Simulation summary

With r2SCAN with HSE06 band edges, we obtain for F vacancy in ZnAsF5 in C2/c (site 8f at 0.22 0.42 0.46, in the growth that favours it most) (remark: further charges may be stable) a defect formation energy at mid-gap of 0.39 eV. Calculations on O on N's site next to interstitial F in wurtzite GaN in P63mc with HSE06 yield a total spin moment for q = 0 of 0 μB. Calculations on CdSb2 (110) in Pna2_1, no. 33 (Cd-terminated, with CdSb2 beneath, from the bulk band edges) with HSE06 yield an EA of 3.50 eV. With r2SCAN+rVV10, we obtain for BaSrAg2P2 (0001) in P-3m1, no. 164 (terminated by half a layer of Sr, with AgP beneath) (remark: The ionisation energy lies outside the usual range, so it may be wrong) an average surface stress (fxx + fyy)/2 (positive in tension) of 0.1 N/m. Calculations on the V_O defect in Ba2CaUO6 in C2/m, no. 12 (crystallographic position 8j, x/a = 0.04, y/b = 0.26, z/c = 0.31) with r2SCAN with HSE06 band edges (remark: further charges may be stable) yield a (+2/+1) thermodynamic transition level above the valence band edge of 2.35 eV and a (+2/+1) thermodynamic transition level below the conduction band edge of 1.76 eV. With HSE06, we obtain for SnBrCl (001) in Pnma, no. 62 (Br-terminated, with Sn beneath, from the bulk band edges) an EA of 3.68 eV. With r2SCAN with HSE06 band edges, we obtain for the S_Ga defect in ZnGa2S4 (zinc gallium sulfide) in P-42m, no. 111 an emission FWHM at 300 K for electron capture in charge state 0 of 0.41 eV. With r²SCAN, we obtain for the (110) surface of Y5Ir3 in P4/ncc (ending in Y2Ir2 over 2 Y and, on the other side, ending in 2 Y over Ir) an average surface energy of 1.29 J m-2 and a half the trace of the mean surface stress tensor (tensile positive) of 0.6 N/m. Calculations on RbSbS2 in P-1 with r2SCAN+rVV10 yield an E above hull of 0.0 meV/atom, a cohesive energy of 3.32 eV/atom, a ρ of 3.85 g cm⁻³ and a formation energy per atom including spin-orbit coupling of -0.868 eV/atom. Calculations on Ca2GaRuO6 (10-1) in P2_1/c, no. 14 (terminated by 2 O, with O beneath) with r²SCAN yield an O surface-atom displacement along the outward normal, referenced to the slab center of -0.16 Å. Calculations on the H_i defect in Rb2CuTaSe4 in Fddd, no. 70 with HSE06 yield a (+1/-1) thermodynamic transition level above the valence band edge of 1.50 eV and a (+1/-1) thermodynamic transition level below the conduction band edge of 1.41 eV. Calculations on the Mg_Ge defect in Mg2GeO4 (magnesium orthogermanate) in Imma, no. 74 with r2SCAN with HSE06 band edges yield a N_unpaired (q = 0) of 2, a N_unpaired (q = -1) of 1 and a N_unpaired (q = -2) of 0.00. Calculations on a random alloy of Ti0.75Ir0.25O2 in Pbca with HSE06 yield a theoretical energy gap of 1.22 eV. Calculations on AgGaSeS (110) in Cc, no. 9 (Ag-terminated, with Se beneath, from the bulk band edges) with HSE06 yield a valence band maximum below the vacuum level of 5.82 eV. Calculations on a dilute Se solute in YMg2Cu9 in P63/mmc with r²SCAN (remark: it replaces Cu) yield a ΔH_soln (at solute saturation) of 2.00 eV and a solute misfit volume of 6.4 Å³ per solute atom. With r2SCAN+rVV10, we obtain for CuPt-ordered InAs0.5P0.5 (01-18) (In2AsP-terminated, with In2AsP beneath) an average surface energy of 0.76 J m-2 and a half the trace of the mean surface stress tensor (tensile positive) of 0.5 N/m.